First-principles data

Crystal  Space group  Functional  Mean atomic volume [Å³/atom]
rubidium hexabromotitanate(IV) (Rb2TiBr6)  Fm-3m, no. 225  PET-OMat-S+D3(BJ) (machine-learned potential)  32
PdRh2Ru  R-3m, no. 166  r2SCAN+SOC  14
PtRh4  I4/m, no. 87  PET-OMat-S (machine-learned potential)  14
GaLaPd2  R-3m, no. 166  r2SCAN+SOC  21